Simulation summary

fluorinated α-Al2O3(0001), with 5.1 terminal F and 5.1 bridging F per nm², etch step *AlF2 + HF(g) → *AlF2-F + H (on 1 O) (HF splitting its H-F bond), in-plane cell area of 1.37 nm² by r2SCAN+rVV10 (remark: not checked against measurements; a higher saddle may lie on the way; other bonds change too; the product isn't quite the equation's) -> ΔE‡_rev 0.29 eV
fluorinated (-111) face of monoclinic-phase HfO2 carrying 18.3 fluorine atoms per square nanometer, Cl atom (bonded to Mo; one of 2 alike) of intact adsorbed MoO2Cl2, θ = 0.76 nm⁻² by r2SCAN on r2SCAN+rVV10 geometries (remark: the surface is metastable, as it has a lower form; a bond of the surface opens) -> ground-state q_Bader(Cl) -0.39 e, Bader charge of Cl with the core hole (hole charge included) 0.17 e, adsorbate's uptake of Bader electrons in response to core ionisation (overstates the charge transfer) 0.12, max–min spread in initial-state Cl 2p3/2 chemical shifts among like atoms 0.20 eV
bilayer of GaSe-type In2SSe (Se-In-In-S from the bottom) on InSe in AbbA CaaC stacking, anion positions in capital letters, lowest plane first, strained to remove the lattice mismatch by r2SCAN+rVV10 (remark: not checked against measurements) -> ΔE vs. AbbA BccB stacking -0.26 meV per unit cell, interlayer distance between facing atomic planes 3.142 Å, potential step ΔV (upper minus lower vacuum) -170.2 mV, interlayer shear mode (SM) frequency for rigid layers 12.8 cm⁻¹, interlayer breathing frequency ωLB in the rigid-layer model 23.4 cm⁻¹, sheet density of electrons donated by the lower layer to the upper layer -0.24 ×10¹² cm⁻²
B-Nb2O5 (space group C2/c), Sn on Nb's site by DD-RSH-CAM (remark: this method missed its lab check) -> (-/0) thermodynamic transition level above the valence band edge 1.88 eV, (-/0) thermodynamic transition level below the conduction band edge 3.09 eV
hydrogen at the Σ3 (112)[1-10] symmetric tilt grain boundary in fcc aluminum, solute coverage of one atom per 0.78 nm² by r²SCAN (remark: not checked against measurements) -> free surface segregation energy of an interstitial solute relative to bulk Al, solute left in place on cleaving (< 0 when bound) -0.74 eV
monoclinic IGZO (InGaZnO4) (space group P2/m), gallium-site vacancy (V_Ga), Ga and Zn ordered in rows, charge -2, spin 1/2, about Cs symmetry, nucleus: Zn with 4 O at 1.95 to 2.01 Å, 1.97 Å from the atom with the most spin, mean of 2 alike by HSE (remark: this charge is never the stable one; a lower, rearranged state exists; the state is in doubt; the sign means little, as η is near 1) -> CQ(⁶⁷Zn) 11.2 MHz, nuclear quadrupole coupling asymmetry η 0.96
methylated amorphous SiO2 as a model for SiOCH, with 2.8 Si–CH3 nm⁻² and 1.4 OH nm⁻², reaction O-H* + Ru(EtCp)2 → O-Ru(EtCp)* + EtCpH (Ru(EtCp)2 = bis(ethylcyclopentadienyl)ruthenium) at a full inhibitor layer of tris(dimethylamino)(methyl)silane (bound by SiMe(NMe2)3 + H* → SiC5H15N2* + C2H7N; 0.7 per nm²), at a gas pressure of 10 Pa, in a 1.45 nm² simulation cell by transition-state theory on rev-vdW-DF2//r2SCAN+rVV10 (remark: not checked against measurements; one patch of a glass that a learned potential made; the slab may have a lower form; with estimated vibrations) -> Ea(from adsorbed state, 250 °C) in the Arrhenius rate law 2.27 eV, log10 k_fwd (k_fwd in s⁻¹, adsorbed reactant) at 250 °C -8.7, decadic logarithm of the reverse reaction rate constant, k in s⁻¹, at 250 °C 7.7, Arrhenius-form activation energy for release of the gaseous product from the surface at 250 °C 1.36 eV, decadic logarithm of the rate constant for release of the gaseous product from the surface in s⁻¹ at 250 °C 6.2, log10 of the reaction probability per surface collision at 250 °C -23.5
gaseous YF, name: yttrium monofluoride by CCSD(T)//ωB97X-D3(BJ) -> adiabatic ionization energy (AIE) 6.70 eV